First-principles data

Q: What does DFT (r2SCAN) give for a Ga atom (bonded to 4 O; 3.69 Å from the defect) at an O vacancy holding two H (charge 0; as two H on metals; the missing O was bonded to 3 Ga; nearest metals Ga at 1.6 Å, Ga at 2.0 Å, Ga at 2.1 Å, Ga at 3.5 Å and Ga at 3.5 Å) in amorphous gallium zinc oxide with an atomic Ga:Zn ratio of 5:1 (remark: not checked against measurements; a learned potential made the glass; with the core hole its sign may differ)?
A: The initial-state Ga 1s binding energy relative to the average for gallium in the defect-free film is 0.38 eV and the ΔEB(Ga 1s, initial state) with respect to the same site in the defect-free cell is 0.11 eV.

Q: What does r²SCAN+rVV10 give for a rearranged form of amorphous SiO2 with free OH, after adsorbing 0.7 HCl per nm² (1.45 nm² cell) (remark: a rebuilt layer, which a real surface needn't reach; one patch of a glass that a learned potential made)?
A: The E_vac(modified) − E_vac(unmodified), each relative to the potential deep in the slab is 0.24 eV.

Q: What does rev-vdW-DF2 give for the band of the Al-N stretch of N bonded to Al and two C (mixed with the motion of the slab's own bonds; one mode per cell) at the reacting site after the step SiMe3(NMe2) → SiMe3* + NMe2* on bare AlN(10-10) (0.9 nm² cell) (remark: not checked against measurements; the product may have lower forms)?
A: The IR intensity per cell with the field normal to the surface is 3.5 km/mol.

Task: estimate the harmonic transition-state theory on optB88-vdW//rev-vdW-DF2 result for the reaction HI* + O* → OH* + I* on Si-terminated hexagonal MoSi2(10-11) (remark: the same calculation in rev-vdW-DF2 missed its lab check on barriers; the surface itself rearranges).
Answer: lg(k_rev/s⁻¹) at 300 °C, site-normalised, unit coverages 1.8

Q: What does DFT (r2SCAN) give for Y-doped wurtzite Al0.75Sc0.25N with Y on 12.5% of cation sites (stress-free, one quasi-random Al30Sc12Y6N48 cell, uniform polarization reversal through the layered hexagonal structure) (remark: the same calculation in r2SCAN+rVV10 missed its lab check; real films switch at far lower fields)?
A: The intrinsic coercive field from the maximum slope of the switching path, forward is 16.1 MV/cm and the intrinsic coercive field from max. dE/dP along the path, backward switching is 16.2 MV/cm.

Q: What does rev-vdW-DF2 give for MoF6 adsorbed on bare NiSi(010), in the setting Pnma, whose b is the shortest axis (coverage 0.89 per nm², intact) (remark: may include a relaxation of the slab itself; partly dissociated, with a bond stretched by over 18%; the thin slab distorts; the surface is metastable, as it has a lower form; at best metastable, as a reacted form is lower in r2SCAN+rVV10)?
A: The d_min(F_ads-Si_surf) is 1.71 Å.

Task: estimate the optB88-vdW//rev-vdW-DF2 result for AlH adsorbed on the Cu(111) surface (remark: the same calculation in rev-vdW-DF2 missed its lab check).
Answer: E_f relative to Al(s) and H2(g) -0.31 eV

Task: estimate the rev-vdW-DF2 result for the reaction TaCp(CO)* → Ta(Cp)* + CO* on N-terminated ε-TaN(10-11) (remark: an earlier saddle may be higher).
Answer: stretched Ta-O bond length in the TS geometry (bond breaking) 2.86 Å, magnitude of the TS imaginary frequency with the slab atoms held fixed 117 1/cm, q_ads(TS), net Bader charge 0.09 e and zero-point energy correction to the forward activation energy -0.06 eV

Q: What does HSE06 on r²SCAN geometries give for an In atom (bonded to 5 O at 2.09 to 2.19 Å) in amorphous In-Ga-Zn oxide (In:Ga:Zn = 5:1:3) (defect-free, quenched sample 3) (remark: such values missed their lab check, which had only other elements; a learned potential made the glass; the sign means little, as η is near 1)?
A: The indium-115 quadrupolar coupling C_Q is 244 MHz.

Q: What does r²SCAN+rVV10 give for MoF6 adsorbed on a full inhibitor layer of butanethiol (bound by BuSH → C4H9S* + ½ H2; 5.6 per nm²) on pristine TiN(100) (1.78 nm² cell) (remark: its electronic state is in doubt; the adsorbed precursor is ionized, so this holds only at about one per cell; the reference layer relaxed to a lower form)?
A: The shortest fluorine–hydrogen distance, from the molecule to an inhibitor is 2.33 Å, the precursor Mo height above the top non-hydrogen atom of the undisturbed layer is 2.8 Å and the Q_Bader(adsorbate) is -0.53 e.

Q: What does RPBE on r²SCAN+rVV10 geometries give for a zero-bias MIM junction of FE Hf0.5Zr0.5O2(111) (Pca2_1) with Ru(0001) on both sides (6 cation planes thick, ordered alloy, hcp Ru strained to fit the film, abrupt single-domain model, polarization counted from cubic fluorite, with Si in place of all the outermost cations at its top interface, at the bottom electrode) (remark: the same calculation in r2SCAN+rVV10 missed its lab check; includes any change in the interface's bonding)?
A: The change in electron Schottky barrier height on polarization reversal (P away from minus toward the electrode) is -0.10 eV.

Q: What does ωB97X-D3(BJ) give for gaseous SnMe3⁻ (singlet, anion of: trimethyltin)?
A: The zero-point energy is 2.852 eV.

Q: What does HISS give for interstitial O in amorphous In-Ga oxide (In:Ga = 3:1) (at a site where it rests at charge 0 as a peroxide ion, with O bonded to In at 2.13 Å, In at 2.32 Å, In at 2.38 Å, and O bonded to In at 2.14 Å, In at 2.15 Å) (remark: a learned potential made the glass; not checked against measurements, and a related check on crystals missed; one site in one model; includes a lasting rearrangement of the glass)?
A: The (2−/0) thermodynamic transition level below the conduction band edge is 1.37 eV and the (2−/0) thermodynamic transition level above the valence band edge is 1.87 eV.

Q: What does HSE06-D3(BJ)//r²SCAN+rVV10 give for the reaction O-H* + SiCl4 → O-SiCl3* + HCl (first ligand exchange) on hydroxylated α-Al2O3(0001), with 15.3 bridging OH per nm² (1.37 nm² cell) (remark: r2SCAN+rVV10 missed its lab check on barriers)?
A: The Ea from the adsorbed state is 0.77 eV, the apparent activation energy (TS relative to the separated reactants) is 0.20 eV and the overall kinetic barrier for reaction and desorption (largest cumulative climb between any state and a later one) is 0.77 eV.

Q: What does transition-state theory with Eckart tunneling on ωB97M-V//ωB97X-D3(BJ) give for the gas-phase protolysis MoH2Cp2 + HCOOH → MoH(HCOO)Cp2 + H2 (remark: this method missed its lab check on rates)?
A: The base-10 logarithm of the limiting high-pressure rate constant k∞ in cm³ molecule⁻¹ s⁻¹ at 100 °C is -33.2, the base-10 logarithm of the limiting high-pressure rate constant k∞ in cm³ molecule⁻¹ s⁻¹ at 200 °C is -29.1, the base-10 logarithm of the limiting high-pressure rate constant k∞ in cm³ molecule⁻¹ s⁻¹ at 300 °C is -26.4 and the base-10 logarithm of the limiting high-pressure rate constant k∞ in cm³ molecule⁻¹ s⁻¹ at 400 °C is -24.5.

Task: estimate the scalar-relativistic ωB97M-V result for a pair of neutral B and Ir atoms in vacuum (lowest electronic state found, classical scattering by the repulsive part of the potential, by centre-of-mass energy) (remark: not checked against measurements).
Answer: momentum transfer cross-section σmt at a collision energy of 100 eV 2.49 Å², momentum transfer cross-section σmt at a collision energy of 300 eV 1.50 Å², momentum transfer cross-section σmt at a collision energy of 1000 eV 0.730 Å² and momentum transfer cross-section σmt at a collision energy of 3000 eV 0.334 Å²

Q: What does RPBE//rev-vdW-DF2 give for the reaction Mo((CH3)3CN)2(N(CH3)2)2* → Mo((CH3)3CN)2(N(CH3)2)* + N(CH3)2* on Mo(110) precovered with 4.6 NH per nm² (1.75 nm² cell)?
A: The transition-state level on the energy profile, with the gas-phase reactant as zero is 1.30 eV and the transition-state destabilisation relative to the clean surface, both energies referenced to the gas (positive = less stable) is 1.09 eV.

Task: estimate the PBEsol on r²SCAN geometries result for shear displacement of 1/3[2-1-10] across the (01-11) slip plane in hexagonal ZrB2 (P6/mmm) (between atomic planes 1.45 Å apart) (remark: not checked against measurements).
Answer: unstable SFE with both in-plane and out-of-plane relaxation 3198 mJ/m²

Task: estimate the HISS result for an O vacancy near the interface of amorphous Al2O3 on amorphous In3GaZn2O8 (6.6 Å into the amorphous In3GaZn2O8 from interface 2, total charge +1, reaction: H in the O vacancy → the vacancy + H on a nearby anion) (remark: one path at one site in one model; not checked against measurements).
Answer: activation barrier in the forward direction 1.21 eV

Q: What does r²SCAN ΔSCF on r²SCAN+rVV10 geometries give for a surface O atom (bonded to Ir, and to Ta of the adsorbate; 0.8 Å above the adsorbate-free surface's top heavy atom) beside reacted TaCl5 (split into Cl4Ta (on Ir and O) and Cl (on Ir)) on p(2×2)-O/Ir(111) (0.25 ML, fcc hollow) (coverage 0.98 per nm²) (remark: its lab check passed, but had no case like this; other products may be lower)?
A: The O 1s core-level binding energy relative to EF (calibrated against one experimental peak) is 529.66 eV.

Task: estimate the DFT (PBEsol) result for polar o-ZrO2 co-doped on the cation sublattice with La (6.25%) and Nb (6.25%) (stress-free, one quasi-random Zr28La2Nb2O64 cell, uniform polarization reversal with oxygen crossing the cation planes, through Pbcm) (remark: the same calculation in r2SCAN+rVV10 missed its lab check; real films switch at far lower fields).
Answer: intrinsic coercive field from the maximum slope of the switching path, forward 14.0 MV/cm and intrinsic coercive field from max. dE/dP along the path, backward switching 13.6 MV/cm

Task: estimate the binary-encounter-Bethe (BEB) theory on Hartree-Fock orbitals with an ωB97M-V threshold result for gaseous Ni(C2H4)(CO)3 (name: tricarbonyl(ethylene)nickel) (remark: not checked against measurements; its ionization threshold is unsure; Hartree-Fock's electronic state may differ from DFT's).
Answer: Maxwellian EII rate coefficient at kT_e = 2 eV 2.9e-16 m³/s, Maxwellian EII rate coefficient at kT_e = 3 eV 2e-15 m³/s, Maxwellian EII rate coefficient at kT_e = 5 eV 1.3e-14 m³/s and Maxwellian EII rate coefficient at kT_e = 10 eV 7.8e-14 m³/s

Task: estimate the DFT (r2SCAN) result for a free-standing 1.25 nm thick (001) film of TiSi (Pnma) (20 atomic layers, both faces Si/Ti-terminated and cut 1.13 Å above the next Si/Ti layer, 300 K, current along [010], by projection on atomic spheres).
Answer: fraction of the ballistic conductance carried by layer 7 from the top (Si) 0.7 %, fraction of the ballistic conductance carried by layer 8 from the top (Ti) 7.9 %, fraction of the ballistic conductance carried by layer 9 from the top (Ti) 8.6 % and fraction of the ballistic conductance carried by layer 10 from the top (Si) 0.5 %

Q: What does ωB97M-V/C-PCM//B3LYP-D4 give for the aqueous reaction HF + SiHF2(SiH3) → SiF3(SiH3) + H2 (undissociated molecules at 1 mol/L in pure water, no explicit solvent) (remark: checked against only a few measurements)?
A: The ΔG_rxn at 25 °C is -126.8 kJ mol⁻¹.